DFT results

According to RPBE//rev-vdW-DF2, the reaction Mo((CH3)3CN)2(N(CH3)2)2(g) + 12 O2(g) → Mo(s) + 12 CO2(g) + 15 H2(g) + 2 N2(g) (remark: this method missed its lab check, putting depositions too far uphill) has a ΔE_elec of reaction of -42.20 eV, a Gibbs reaction energy at 200 °C, all gases at 1 bar each of -54.01 eV, a Gibbs reaction energy at 300 °C, all gases at 1 bar each of -55.91 eV and a Gibbs reaction energy at 400 °C, all gases at 1 bar each of -57.85 eV.

At the optB88-vdW//rev-vdW-DF2 level, the reaction Rh(MeCp)(chd)(g) + 15/2 H2(g) → Rh(s) + C6H6(g) + 6 CH4(g) (chd: 1,3-cyclohexadiene) (remark: this method missed its lab check, putting depositions too far uphill) shows a ΔE_elec of reaction of -6.82 eV, a Gibbs reaction energy at 200 °C, all gases at 1 bar each of -5.34 eV, a Gibbs reaction energy at 300 °C, all gases at 1 bar each of -5.25 eV and a Gibbs reaction energy at 400 °C, all gases at 1 bar each of -5.13 eV.

At the optB88-vdW//rev-vdW-DF2 level, the reaction Ir(hfac)(CO)2(g) + 10 O3(g) + 5/2 H2(g) → Ir(s) + 7 CO2(g) + 10 O2(g) + 6 HF(g) (hfac: hexafluoroacetylacetonate) (remark: this method missed its lab check, putting depositions too far uphill) shows a ΔE_elec of reaction of -37.99 eV, a Gibbs reaction energy at 200 °C, all gases at 1 bar each of -44.29 eV, a Gibbs reaction energy at 300 °C, all gases at 1 bar each of -45.68 eV and a Gibbs reaction energy at 400 °C, all gases at 1 bar each of -47.04 eV.

According to RPBE//rev-vdW-DF2, the reaction Co(iPr-amd)2(g) + 4 SiH2Cl2(g) → CoSi2(s) + 2 SiHCl3(g) + 4 CH3CCH(g) + 2 CH3CN(g) + 8 H2(g) + N2(g) + 2 HCl(g) (iPr-amd: N,N'-diisopropylacetamidinate) (remark: this method missed its lab check, putting depositions too far uphill) has a ΔE_elec of reaction of 10.18 eV, a Gibbs reaction energy at 200 °C, all gases at 1 bar each of -1.42 eV, a Gibbs reaction energy at 300 °C, all gases at 1 bar each of -3.41 eV and a Gibbs reaction energy at 400 °C, all gases at 1 bar each of -5.42 eV.

At the r²SCAN+rVV10//rev-vdW-DF2 level, the reaction 5 Ti(CH3)Cl3(g) + 11 Si2H6(g) → Ti5Si3(s) + 15 SiH3Cl(g) + 4 SiH4(g) + 5 CH4(g) (remark: this method missed its lab check, putting depositions too far uphill) shows a ΔE_elec of reaction of -4.63 eV, a Gibbs reaction energy at 200 °C, all gases at 1 bar each of -7.77 eV, a Gibbs reaction energy at 300 °C, all gases at 1 bar each of -8.47 eV and a Gibbs reaction energy at 400 °C, all gases at 1 bar each of -9.13 eV.

According to RPBE//rev-vdW-DF2, the reaction 2 MoF6(g) + 4 (CH3)3CNH2(g) → Mo2N(s) + 4 CH3C(CH2)CH3(g) + 3/2 N2(g) + 12 HF(g) (remark: this method missed its lab check, putting depositions too far uphill) has a ΔE_elec of reaction of 6.45 eV, a Gibbs reaction energy at 200 °C, all gases at 1 bar each of -2.50 eV, a Gibbs reaction energy at 300 °C, all gases at 1 bar each of -4.18 eV and a Gibbs reaction energy at 400 °C, all gases at 1 bar each of -5.87 eV.

According to optB88-vdW//rev-vdW-DF2, the reaction 1.362 W(s) + HCHO(g) → 0.02128 W17O47(s) + WC(s) + H2(g) (remark: not checked against measurements) has a ΔE_elec of reaction of -2.52 eV, a Gibbs reaction energy at 200 °C, all gases at 1 bar each of -2.36 eV, a Gibbs reaction energy at 300 °C, all gases at 1 bar each of -2.30 eV and a Gibbs reaction energy at 400 °C, all gases at 1 bar each of -2.24 eV.

According to r²SCAN+rVV10//rev-vdW-DF2, the reaction 13/3 Al(CH3)3(g) + ZrF4(g) → ZrAl3(s) + 4/3 AlF3(g) + 13/2 C2H6(g) (remark: this method missed its lab check, putting depositions too far uphill) has a ΔE_elec of reaction of -4.81 eV, a Gibbs reaction energy at 200 °C, all gases at 1 bar each of -4.24 eV, a Gibbs reaction energy at 300 °C, all gases at 1 bar each of -4.22 eV and a Gibbs reaction energy at 400 °C, all gases at 1 bar each of -4.18 eV.

According to RPBE//rev-vdW-DF2, the reaction Co(EtCp)2(g) + 14 NH3(g) → Co(s) + 14 HCN(g) + 23 H2(g) (remark: this method missed its lab check, putting depositions too far uphill) has a ΔE_elec of reaction of 28.25 eV, a Gibbs reaction energy at 200 °C, all gases at 1 bar each of 8.88 eV, a Gibbs reaction energy at 300 °C, all gases at 1 bar each of 5.95 eV and a Gibbs reaction energy at 400 °C, all gases at 1 bar each of 2.97 eV.

At the rev-vdW-DF2 level, the reaction Ru(cymene)(chd)(g) + 43/3 O3(g) → Ru(s) + 16 CO2(g) + 11 H2O(g) (chd: 1,3-cyclohexadiene, cymene: p-cymene) (remark: this method missed its lab check, putting depositions too far uphill) shows a ΔE_elec of reaction of -107.25 eV, a Gibbs reaction energy at 200 °C, all gases at 1 bar each of -114.62 eV, a Gibbs reaction energy at 300 °C, all gases at 1 bar each of -116.27 eV and a Gibbs reaction energy at 400 °C, all gases at 1 bar each of -117.90 eV.

According to RPBE//rev-vdW-DF2, the reaction MoO2Br2(g) + 5 SiH2I2(g) → MoSi2(s) + SiBr2(g) + 2 SiO(g) + 5/2 H2(g) + 5 HI(g) + 5 I(g) (remark: this method missed its lab check, putting depositions too far uphill) has a ΔE_elec of reaction of 13.36 eV, a Gibbs reaction energy at 200 °C, all gases at 1 bar each of 7.84 eV, a Gibbs reaction energy at 300 °C, all gases at 1 bar each of 6.77 eV and a Gibbs reaction energy at 400 °C, all gases at 1 bar each of 5.70 eV.

At the rev-vdW-DF2 level, the reaction WH2Cp2(g) + 5 HCHO(g) → W(s) + 5 C2H2(g) + 5 CO(g) + 6 H2(g) (remark: this method missed its lab check, putting depositions too far uphill) shows a ΔE_elec of reaction of 12.42 eV, a Gibbs reaction energy at 200 °C, all gases at 1 bar each of 4.14 eV, a Gibbs reaction energy at 300 °C, all gases at 1 bar each of 2.69 eV and a Gibbs reaction energy at 400 °C, all gases at 1 bar each of 1.23 eV.